Computed values

crystal & symmetry & case & theory & V/N [Å³ per atom] \\
\hline
CoPd & P3m1 & - & DFT-PBE & 13.3 \\
Ti3MoN2 & Imm2 & -1.5% uniaxial strain along [010] & DFT-r2SCAN & 12.4 \\
CsCuI3 & P63/mmc & - & DFT-PBE & 38.9 \\
ZnSnGe2O4 & I4mm & - & DFT (LDA) & 14.0 \\
wurtzite Si0.5Ge0.5 & P6_3mc & - & SevenNet-l3i5 (machine-learned potential) & 21.9 \\
Mn6RuPtN2 & P4/mmm & - & SevenNet-l3i5 (machine-learned potential) & 11.7 \\
Cs2LaTa2O8 & P4/mmm & +0.8% uniaxial strain along [100] & DFT-PBE & 18.3 \\
HfTiZr2O8 & C222 & - & DFT-PBEsol & 13.4 \\